First-principles data

r2SCAN ΔSCF on r2SCAN+rVV10 geometries gives a C atom (in CH3AlCl; bonded to 3 H and Al) of the adsorbed product of the step O-H* + AlMe2Cl → O-AlMeCl* + CH4 on hydroxyl-terminated hexagonal La2O3(0001) with a surface OH density of 10.0 nm⁻² (coverage 0.83 per nm²) (remark: not checked against measurements; one of several forms of this termination; the surface is metastable, as it has a lower form; the product may have lower forms; a little less sure, as it converged slowly) a C 1s core-level shift (CLS) referenced to C coordinated by 3 H and Al in the free AlMe2Cl molecule of -2.36 eV and a final-state relaxation contribution to the C 1s BE shift with respect to the C atom bonded to 3 H and Al in the gas-phase dimethylaluminum chloride molecule of -1.00 eV.